Calculated properties

Within transition-state theory on HSE06-D3(BJ)//r2SCAN+rVV10, the etch step (*Ge)(*GeH)(*Si)SiF + HF(g) → (*GeH)(*Si)SiF2 + *GeH (HF breaking the Si-Ge back bond) on Si0.5Ge0.5(100)(2×1) with two H per dimer (one on each atom) (Si site with initial bond lengths Si–F 1.61 Å, Si–Si 2.36 Å, Si–Ge 2.39 and 2.46 Å, cleavage of the 2.39 Å bond, 1.22 nm² surface cell) (remark: r2SCAN+rVV10 missed its lab check on barriers; one random arrangement of the alloy) is found to have a log10 of the reaction rate per free site in s⁻¹ from the gas phase at 1 Torr and 25 °C of -17.6, a log10 of the reaction rate per free site in s⁻¹ from the gas phase at 1 Torr and 250 °C of -8.8, a log10 of the reaction rate per free site in s⁻¹ from the gas phase at 1 Torr and 600 °C of -4.0, a log base 10 of the per-second reaction rate constant of the adsorbed species at 25 °C of -13.2, a log base 10 of the per-second reaction rate constant of the adsorbed species at 250 °C of -2.3 and a log base 10 of the per-second reaction rate constant of the adsorbed species at 600 °C of 3.5.